Simulation summary

compound & symmetry & case & theory & result \\
\hline
La4GeAsTe2 & No. 10 & (010) biaxial strain, ε = -0.5% & PBEsol & density of states N(E) averaged over approximately E_F ± 0.2 eV 0.334 states/eV per atom; energy relative to the unstrained structure 0.584 meV per atom; mean in-plane stress (negative in compression) -0.599 GPa \\
monoclinic CaGe2O5 & - & - & r2SCAN & effective mass of electrons 0.35 mₑ \\
ZrNbCoSi2 & No. 119 & - & r2SCAN & E_f -0.49 eV per atom \\
Al8N4AsP3 & Cm & +2.25% uniaxial strain along [010] & HSE06 & lattice parameter along the a axis 11.06 angstrom; unit-cell parameter b 7.018 angstrom; lattice parameter c 8.283 angstrom; mass per unit volume 3.049 g/cc; average nearest-neighbour interatomic distance 2.020 angstrom; minimum distance from N to its nearest neighbors 1.902 angstrom \\
SrPd5Ga2 & No. 71 & - & r2SCAN & V/N 17.9 Å³/atom \\
lithium barium orthosilicate & No. 121 & - & HSE06 & absorption edge at α = 10 μm⁻¹ 7.584 eV; reflectance at 589 nm 6.808 %; n(589 nm) 1.706; optical extinction coefficient at a wavelength of 589 nm 0.000; n(193 nm) 1.949; optical extinction coefficient at a wavelength of 193 nm 0.001 \\
WCl3Br & No. 12 & at p = 0.5 GPa & r²SCAN+D3(BJ) & maximum first-shell Br–neighbour separation r_max 2.652 angstrom; volume change -2.524 % \\
iron diboride & No. 59 & - & r2SCAN & E_f -0.10 eV per atom \\
CMn2 & C2/m & spins 90° spiral & HSE06 & density of states N(E) averaged over approximately E_F ± 0.4 eV 0.372 states/eV per atom; maximum site-projected spin moment 2.581 μB \\
GeBi2Sb2Te7 & No. 164 & - & LDA & bulk modulus K 43 GPa \\
MgLa3O & No. 221 & - & AM05 & density of states N(E) averaged over approximately E_F ± 0.2 eV 0.780 states/eV per atom \\
Rb2NaAuH6 & No. 139 & - & PBEsol & V/N 16.7 Å³/atom \\
La2MnZnAs2S2 & No. 115 & ε_biax = +1% in the (100) plane, all other strains zero & PBEsol & maximum site-projected spin moment 3.680 μB; energy relative to the unstrained structure 1.241 meV per atom; mean in-plane stress (negative in compression) 1.106 GPa \\
Mo3MnSe8 & No. 166 & - & OFR2 & density of states N(E) averaged over approximately E_F ± 0.4 eV 0.586 states/eV per atom; spin polarization near the Fermi level 15.55 %; maximum site-projected spin moment 3.099 μB \\
CoPd4In3 & No. 10 & (001) biaxial strain, ε = +0.8% & PET-OMat-S (machine-learned potential) & V/N 16.9 Å³/atom \\
MnGeSe4 & No. 10 & magnetic moments reversed on every other (010) plane & rev-vdW-DF2 & total magnetic moment per atom 0.00 μB/atom \\